{"formula": "Ta3Te2Se4", "sg": "C2/m, No. 12", "xc": "vdW-DF-cx", "volume [Å³/atom]": 23}